When the (001) surface plane of ScSbO<sub>4</sub> (P2<sub>1</sub>/c) (7.9 Å thick) is calculated with DFT-HSE06, the electron affinity χ is 4.0 eV. When the (100) surface plane of KGdTe<sub>4</sub> (P4/nbm) (6.7 Å thick) is calculated with DFT-PBEsol, the electron affinity χ is 4.1 eV. We ran rev-vdW-DF2 on a sheet of Hf2S3Se (P-3m1) (1 layer) and found that its electron affinity χ is 5.4 eV. When the (010) surface plane of Be<sub>2</sub>ZnTe<sub>3</sub> (Cc) (6.1 Å thick) is calculated with r2SCAN+rVV10, the electron affinity χ is 3.8 eV. We ran DFT-r2SCAN on the (11-20) surface plane of GaAlPAs (P3m1) (5.9 Å thick) and found that its electron affinity χ is 4.5 eV. We ran DFT-r2SCAN on the (100) surface plane of Li<sub>2</sub>RaGeSe<sub>4</sub> (I-42m) (3.5 Å thick) and found that its electron affinity χ is 3.6 eV. We ran SCAN+rVV10 on a sheet of Hf2ZrS4Te2 (C2/m) (2 layers) and found that its electron affinity χ is 5.0 eV. We ran DFT (LDA) on the (11-20) surface of Pb2SnSSe2 (P-3m1) (8.5 Å film) and found that its electron affinity χ is 3.8 eV. We ran HSE12s on the (110) surface plane of K<sub>3</sub>CrH<sub>6</sub> (Fm-3m) (11.9 Å thick) and found that its electron affinity χ is 1.4 eV. We ran DFT-HSE06 on the (010) surface of CdZn4Te5 (Cm) (6.5 Å film) and found that its electron affinity χ is 3.3 eV. We ran GAM on the (010) surface plane of K<sub>2</sub>PdF<sub>3</sub>Br (Amm2) (14.8 Å thick) and found that its electron affinity χ is 3.9 eV. When the (10-10) surface plane of Rb<sub>2</sub>PuCl<sub>6</sub> (P-3m1) (18.8 Å thick) is calculated with DFT-r2SCAN, the electron affinity χ is 4.9 eV. When a neutral vacant Sc site in a sheet of ScSeCl (cell size N<sub>atoms</sub> = 36) is calculated with DFT (LDA) (remark: doubtful), the electron affinity χ is 6.7 eV. When the (110) surface plane of EuTiO<sub>3</sub>Cl (C2/m) (10.7 Å thick) is calculated with DFT-r2SCAN, the electron affinity χ is 6.3 eV. When the (100) surface of CaCu2O3 (Pmmn) (8.1 Å film) is calculated with DFT-r2SCAN, the electron affinity χ is 3.8 eV. We ran PBEsol+D3 on the (11-20) surface plane of BaLaNO (R3m) (7.5 Å thick) and found that its electron affinity χ is 1.2 eV. We ran DFT-PBEsol on the (11-20) surface plane of LiGeBiTe<sub>3</sub> (P3m1) (6.4 Å thick) and found that its electron affinity χ is 4.2 eV. When a two-dimensional crystal of ScSe<sub>2</sub> (P-1) (thickness 1 layer) is calculated with HISS+SOC, the electron affinity χ is 4.0 eV. We ran DFT-PBEsol on the (110) surface of Cs2KRhF6 (Fm-3m) (9.6 Å film) and found that its electron affinity χ is 2.8 eV. We ran HISS+SOC on the (001) surface plane of SrAg<sub>2</sub>GeS<sub>4</sub> (I222) (7.6 Å thick) and found that its electron affinity χ is 3.3 eV. When the (001) surface plane of Cs<sub>2</sub>ZrCl<sub>4</sub>Br<sub>2</sub> (C2/m) (12.2 Å thick) is calculated with HSEsol, the electron affinity χ is 2.8 eV. We ran DFT-r2SCAN on the (100) surface plane of SrGeV<sub>2</sub>O<sub>8</sub> (C2/m) (8.4 Å thick) and found that its electron affinity χ is 5.5 eV. We ran SCAN+rVV10 on the (11-20) surface plane of SrCaNCl (R3m) (7.5 Å thick) and found that its electron affinity χ is 1.5 eV. When the (100) surface plane of CaMgGe (Pnma) (11.1 Å thick) is calculated with DFT-r2SCAN, the electron affinity χ is 1.7 eV.